| Compound | Theory | Calculated band gap [eV] |
|---|---|---|
| tetragonal TiPbO$_{3}$ | GW (G0W0 from PBE) | 3.37 |